DFT results

Cl-terminated Si(111), reaction AsH3(g) + Cl* → AsH2* + HCl(g) (exchange with a surface group; the two bonds swap partners) at a surface Si atom, 1.15 nm² cell | HSE06-D3(BJ)//r2SCAN+rVV10 (remark: its k-points omit Γ, so the gap may be too wide) | lowest unoccupied level of the slab (after the step, with any gaseous product gone, relative to vacuum): -4.52 eV
β-Si3N4(0001) with 6.0 NH2 and 6.0 NH per nm², etch step (*N)2(*NH)Si(SH) + HF(g) + H2O(g) → (*N)2(*NH)SiF + H2O(g) + H2S(g) (HF replacing SH, with H2O as the proton's relay), 1.50 nm² cell | HSE06-D3(BJ)//r2SCAN+rVV10 | lowest unoccupied level of the slab (after the step, with any gaseous product gone, relative to vacuum): -0.74 eV
H-covered 4H-SiC(000-1), reaction SiH3(g) + H* → SiH4(g) (abstraction by a radical) at a surface C atom, 0.98 nm² cell | HSE06-D3(BJ)//r2SCAN+rVV10 (remark: its k-points omit Γ, so the gap may be too wide) | lowest unoccupied level of the slab (after the step, with any gaseous product gone, relative to vacuum): -2.70 eV
Ge(110):H (1 H per top Ge), etch step (*Ge)(*GeH)2GeH + HF(g) → (*Ge)(*GeH)2GeF + H2(g) (HF replacing H), 1.36 nm² cell | HSE06-D3(BJ)//r2SCAN+rVV10 (remark: its k-points omit Γ, so the gap may be too wide) | lowest unoccupied level of the slab (after the step, with any gaseous product gone, relative to vacuum): -2.88 eV
AlN(10-10), with one NH2 on each top Al and one H on each top N, reaction N-AlMeCl* + H → N-AlCl(CH2)* + H2 (hydrogen abstraction by a radical; following N-H* + AlMe2Cl → N-AlMeCl* + CH4; the grafted Al is bonded to one N and one NH2 of the surface), 0.93 nm² cell | HSE06-D3(BJ)//r2SCAN+rVV10 | lowest unoccupied level of the slab (after the step, with any gaseous product gone, relative to vacuum): -2.45 eV
α-cristobalite SiO2(101) surface with 4.9 single silanol groups/nm², reaction O-SiH2(NEt2)* + NH2 → O-SiH(NEt2)* + NH3 (hydrogen abstraction by a radical; following O-H* + SiH2(NEt2)2 → O-SiH2(NEt2)* + HNEt2; the grafted Si is bonded to one O of the surface), 1.63 nm² cell | HSE06-D3(BJ)//r2SCAN+rVV10 | lowest unoccupied level of the slab (after the step, with any gaseous product gone, relative to vacuum): -2.42 eV
H-terminated Si0.5Ge0.5(100)-(2×1) with one H per dimer atom, etch step (*Ge)2(*GeH)Si(OH) + H2O(g) + H2O(g) → (*Ge)2Si(OH)2 + *GeH2 + H2O(g) (H2O breaking the Si-Ge dimer bond, with a second H2O as the proton's relay), at the Si that starts bonded to O at 1.66, Ge at 2.39, Ge at 2.39 and Ge at 2.46 Å, whose 2.46 Å bond breaks, 1.22 nm² cell | r2SCAN+rVV10 (remark: its k-points omit Γ, so the gap may be too wide; one random arrangement of the alloy) | lowest unoccupied level of the slab (after the step, with any gaseous product gone, relative to vacuum): -3.25 eV
(OH + H)/GaN(10-10) (1 OH per top Ga site, 1 H per top N site), etch step *Ga + *OH + HCl(g) + H2O(g) → *Ga-Cl + H2O(g) + H2O(g) (HCl turning OH into H2O, with H2O as the proton's relay), 0.99 nm² cell | HSE06-D3(BJ)//r2SCAN+rVV10 | lowest unoccupied level of the slab (after the step, with any gaseous product gone, relative to vacuum): -3.57 eV